DFT results

With r2SCAN+rVV10, we obtain for BiCu3O2(SeO3)2Cl (Pmmn) an elastic constant C<sub>11</sub> of 117 GPa, an elastic constant C<sub>12</sub> of 74.5 GPa, an elastic constant C<sub>13</sub> of 39.8 GPa, an elastic constant C<sub>22</sub> of 132 GPa, an elastic constant C<sub>23</sub> of 31.7 GPa and an elastic constant C<sub>33</sub> of 81.6 GPa. With r2SCAN, we obtain for Ti<sub>4</sub>NbGa<sub>3</sub> (#139) an elastic constant C<sub>11</sub> of 229 GPa, an elastic constant C<sub>12</sub> of 43.7 GPa, an elastic constant C<sub>13</sub> of 122 GPa, an elastic constant C<sub>33</sub> of 166 GPa, an elastic constant C<sub>44</sub> of 104 GPa and an elastic constant C<sub>66</sub> of 38.4 GPa.